With HSE06 on r2SCAN geometries, we obtain for a Zn atom (bonded to 4 O; 2.82 Å from the defect) at interstitial H (charge -1; as a hydroxyl; nearest metals Zn at 2.5 Å, Ga at 2.7 Å, Zn at 2.7 Å, In at 2.8 Å and Zn at 2.8 Å) in InGaZnO4 in the amorphous state (remark: such values missed their lab check; a learned potential made the glass; metals trap two of the electrons, and in HSE06 such forms are almost never as stable as charge +1; includes a lasting rearrangement of the glass) a ⁶⁷Zn C_Q of 17.5 MHz.